{"formula": "diffusion of titanium along the Σ3 (112)[1-10] symmetrical tilt grain boundary in face-centered cubic rhodium", "xc": "RPBE", "remark": "the same calculation in r2SCAN missed its lab check", "segregation energy referenced to the solute's lowest-energy site in bulk Rh (negative values favor segregation) [eV]": -0.08}
{"formula": "Sc atom migration along the coincidence-matched Rh(111)/TiN(111) heterointerface with Ti-terminated TiN", "case": "16:13 heterointerface supercell, azimuthal angle 13.9°, misfit strain of -0.4% and -0.4% accommodated in TiN", "xc": "RPBE", "remark": "the same calculation in r2SCAN missed its lab check; an idealized interface; metastable, as the host can rebuild around the defect", "segregation energy referenced to the solute's lowest-energy site in bulk Rh (negative values favor segregation) [eV]": -0.05}
{"formula": "W hopping along the coincidence-site interface of Rh(111) with Si-terminated cubic 3C-SiC(111)", "case": "4:3 heterointerface supercell, azimuthal angle 30°, misfit strain of 0.7% and 0.7% accommodated in SiC", "xc": "DFT (PBEsol)", "remark": "the same calculation in r2SCAN missed its lab check; an idealized interface", "segregation energy referenced to the solute's lowest-energy site in bulk Rh (negative values favor segregation) [eV]": -0.07}
{"formula": "Mn diffusion along the coincidence interface of Rh(111) with β-Si3N4(0001)", "case": "matched at 25:3 surface cells, rotated by 30°, Si3N4 strained by 2% and 2%", "xc": "DFT (PBEsol)", "remark": "the same calculation in r2SCAN missed its lab check; an idealized interface", "segregation energy referenced to the solute's lowest-energy site in bulk Rh (negative values favor segregation) [eV]": -0.26}